triclinic Ti7AlO12 (P1) by PBEsol+DMFT -> largest instantaneous d-shell magnetic moment 1.416 μB